| crystal | space group | case | theory | remark | result |
|---|---|---|---|---|---|
| orthorhombic Zn5Pd | Cmmm, No. 65 | - | AM05 | - | density of states within about 0.2 eV of the Fermi level 0.241 states/eV per atom |
| cubic SnZnCa | F-43m, No. 216 | (110) slab, 9.3 Å film | r²SCAN+D3(BJ)-ATM | - | surface energy 1.0 J/m² |
| 1T-PtSe2 | - | tantalum incorporated on the platinum sublattice (Ta_Pt), 1 in 18 | TASK | - | density of states within about 0.4 eV of the Fermi level 0.243 states/eV per atom |
| tetragonal Ta3Si2 | P4/mbm, No. 127 | - | HSE06 hybrid DFT | - | calculated band gap 0.0 eV |
| tetragonal Au4Mg5Ge | P4/mmm, No. 123 | - | DFT (PBEsol) | - | lowest optical phonon at the zone centre (negative if imaginary) 35.01 cm⁻¹ |
| monoclinic Tl2ScLaSe4 | P2/m, No. 10 | neutral scandium-site vacancy (V_Sc), 32-atom cell | r2SCAN meta-GGA | doubtful: the cell, or its vacuum, may be too small for this result | mean outward shift of the defect site's first shell of neighbours 0.499 Å; largest shift of a host atom 0.872 Å |
| tetragonal AlRh8 | I4/mmm, No. 139 | (110) slab, 5.7 Å film | HSE06 hybrid DFT | - | work function 4.7 eV |
| Nb2Co2SiGe | P-4m2 | - | revTPSS | doubtful | hole mass (harmonic mean over directions) 0.585 m_e |
| MgTiIrPt | I-4m2 | Co substituting for Pt, 1 in 8 | r²SCAN+rVV10 | doubtful: the average over energy may be far from the value at the Fermi level itself, and can even change the other way | density of states within about 0.4 eV of the Fermi level 0.299 states/eV per atom |
| RuCoAl | Cmcm | (001) surface, 4.2 Å film | DFT (PBEsol) | - | density of states within about 0.2 eV of the Fermi level 1.347 states/eV per atom; spin polarisation near the Fermi level -24.75 %; largest spin moment on one atom 1.592 μB |
| orthorhombic Pt2Ti | Immm, No. 71 | (010) slab, 11.3 Å film | DFT (PBEsol) | - | density of states within about 0.2 eV of the Fermi level 0.865 states/eV per atom |
| hexagonal IrTiSc | P-62m, No. 189 | (10-10) slab, 15.0 Å film | DFT (PBEsol) | - | density of states within about 0.2 eV of the Fermi level 1.225 states/eV per atom |